According to DFT-r2SCAN, Sr4Mg3Ga intermetallic in #123 has an unscreened free-electron (Drude) plasma energy of 3.95 eV, a smallest principal value of unscreened ħω_p of 3.59 eV, a lowest plasmon energy of 9.69 eV, a plasmonic figure of merit −ε′/ε″ at 633 nm of 0.42, a solar absorptance α_s (opaque) of 34 % and a daylight transmittance of a 10 nm film of 38 %.

According to r²SCAN+rVV10, Y6As3TeSe2 in #12 has a CIE 1976 lightness of 52, an a* (CIELAB colour) of -5, a CIELAB b* (+ yellow, − blue) of -12 and a CIELAB chroma of 13.

At the DFT-r2SCAN level, the lanthanum vanadium nitride LaVN2 in #5 shows a largest spin magnetic moment in an atom-centered sphere of 1.06 Bohr magnetons.

At the r²SCAN+rVV10 level, Y4NiTeSe2 in #10 shows an yttrium 4d density of states at the Fermi energy per eV per yttrium atom of 0.86, a nickel 3d density of states at the Fermi energy per eV per nickel atom of 0.26, a tellurium 5s density of states at the Fermi energy per eV per tellurium atom of 0.005, a tellurium 5p density of states at the Fermi energy per eV per tellurium atom of 0.083 and a selenium 4p density of states at the Fermi energy per eV per selenium atom of 0.10.

At the DFT-r2SCAN level, BaNiIn4 intermetallic in #51 shows a 400–700 nm absorption cross section per volume of a sphere in water in the small-particle limit of 14 μm²/μm³ and a 700–1350 nm absorption cross section per volume of a sphere in water in the small-particle limit of 4.2 μm²/μm³.

At the DFT-r2SCAN level, Ca2ZrTaN4 in P2/m shows an average Bader volume of Ca of 11.4 Å3, an average Bader volume of Zr of 10.9 Å3, an average Bader volume of Ta of 10.8 Å3 and an average Bader volume of N of 14.0 Å3.

According to DFT-r2SCAN, Sc4Mg3Cu in P4/mmm has an unscreened free-electron (Drude) plasma energy of 3.68 eV, a smallest principal value of unscreened ħω_p of 2.50 eV, a lowest plasmon energy of 12.28 eV, a plasmonic figure of merit −ε′/ε″ at 633 nm of 0.46, a solar absorptance α_s (opaque) of 39 % and a daylight transmittance of a 10 nm film of 36 %.

According to DFT-r2SCAN, Sc6BBi2 in #225 has an ε_1 at 633 nm of 11 and an imaginary part of the dielectric function at 633 nm of 21.